Simulation summary

According to a collision-limit estimate on PBE0-D3(BJ), the gas-phase reaction SnHI3 → SnHI2 + I (remark: not checked against measurements) has a log10(k∞,max/s⁻¹) at 200 °C of -8.8, a log10(k∞,max/s⁻¹) at 300 °C of -4.2 and a log10(k∞,max/s⁻¹) at 400 °C of -1.0.
At the PBEsol level, Al/Ta co-substituted rutile TiO2 (1 Al and 1 Ta per 8 f.u., each replacing one Ti) (coherent epitaxial (101) film on RuO2, most stable of the arrangements tested, P1 structure, in the ideal rutile frame) (remark: the same calculation in r2SCAN+rVV10 missed its lab check; for one orientation of the dopants; r2SCAN+rVV10 missed a lab check of how strain shifts anatase's soft mode; undoped rutile TiO2 comes out much too soft) shows an a-axis soft-mode frequency of 68 cm⁻¹, a frequency of the soft mode polarized along b of 68 cm⁻¹, a frequency of the soft mode polarized along c of 113 cm⁻¹, a fraction of the a-axis ionic permittivity due to the soft mode of 0.16, a fraction of the b-axis ionic permittivity due to the soft mode of 0.13 and a ratio of the soft-mode dielectric strength to the ionic permittivity along c of 0.12.